| Formula | Symmetry | System | Theory | Result |
|---|---|---|---|---|
| Zr5Sb3 | P63/mcm | neutral Sb-on-Zr antisite (5-fold site), 48-atom cell, Sb-rich | DFT (PBEsol) | formation energy E_f -1.63 eV |
| PuOBr (plutonium(III) oxybromide) | P4/nmm | (100)-oriented surface, t_film = 4.0 Å | hybrid DFT (HSE06) | maximum local spin moment 4.235 μ_B |